r²SCAN predicts that orthorhombic copper scandium tin sulfide (CuScSnS$_3$) in Cmc2$_1$ has a K$_0$ of 45 GPa.